DFT results

LAK + Boltzmann transport with a constant relaxation time run on SrPtIn2 intermetallic (space group Cmcm), r2SCAN-relaxed structure, a < c < b (remark: the same calculation in r2SCAN missed its lab check on Hall coefficients for a constant mean free path) finished: ordinary Hall effect (OHE) coefficient in a weak a-axis magnetic field at 295 K (negative for electrons) = -4.78 ×10⁻¹⁰ m³/C, weak-field ordinary Hall coefficient at 295 K with the magnetic field along the b axis = 2.52 ×10⁻¹⁰ m³/C, ordinary weak-field Hall coefficient at 295 K with the field along the c axis (negative for electron-like carriers) = -0.380 ×10⁻¹⁰ m³/C, direction-averaged ordinary low-field Hall coefficient R_H at 295 K (negative for electrons) = -0.882 ×10⁻¹⁰ m³/C
HSE06 + Boltzmann transport with a constant relaxation time run on L12 Pt3Lu, crystal structure from r2SCAN (remark: the same calculation in r2SCAN missed its lab check on Hall coefficients for a constant mean free path) finished: initial slope dρ_H/dB of the ordinary Hall resistivity at 295 K (negative if electron-like) = 2.48 ×10⁻¹⁰ m³/C
r2SCAN + Boltzmann transport with a constant mean free path run on NaBi (space group P4/mmm), r2SCAN structure (remark: this method missed its lab check; without dispersion, so weakly bound layers or chains may lie too far apart; the lattice has imaginary phonons at 295 K in one or more functionals; a component's sign depends on the scattering that is assumed; so anisotropic that a polycrystal's value can lie far from the mean) finished: ordinary Hall effect (OHE) coefficient in a weak a-axis magnetic field at 295 K (negative for electrons) = 2.59 ×10⁻¹⁰ m³/C, ordinary weak-field Hall coefficient at 295 K with the field along the c axis (negative for electron-like carriers) = 0.115 ×10⁻¹⁰ m³/C, direction-averaged ordinary low-field Hall coefficient R_H at 295 K (negative for electrons) = 1.77 ×10⁻¹⁰ m³/C
HSE06 + Boltzmann transport with a constant relaxation time run on Bi2Ge3Te6 (space group R3m), crystal structure from r2SCAN (remark: the same calculation in r2SCAN missed its lab check on Hall coefficients for a constant mean free path; without dispersion, so weakly bound layers or chains may lie too far apart; its Fermi surface is small, so slight doping could change this greatly; it has a gap, or nearly one, in some functional, so may be no metal; this method found a gap on its coarse mesh, which may be false; a component's sign depends on the scattering that is assumed) finished: ordinary Hall effect (OHE) coefficient in a weak a-axis magnetic field at 295 K (negative for electrons) = -923 ×10⁻¹⁰ m³/C, ordinary weak-field Hall coefficient at 295 K with the field along the c axis (negative for electron-like carriers) = -151 ×10⁻¹⁰ m³/C, direction-averaged ordinary low-field Hall coefficient R_H at 295 K (negative for electrons) = -665 ×10⁻¹⁰ m³/C